Calculated properties

[vdW-DF3-opt2] ZnBeO2 in I-42d: volume = 9 Å³ per atom
[DFT (r2SCAN)] Pr12Ni6Zn in Im-3: volume = 27 Å³ per atom
[DFT (r2SCAN)] Sc3CoRu2 in Cmmm: volume = 16 Å³ per atom
[r2SCAN+rVV10] NiVTe2 in Pmna: volume = 22 Å³ per atom